First-principles data

[HSE06] monoclinic LiSnBr3 (P21/m, #11), (010) surface plane, film thickness 4.3 Å: electron affinity (EA) = 2.7 eV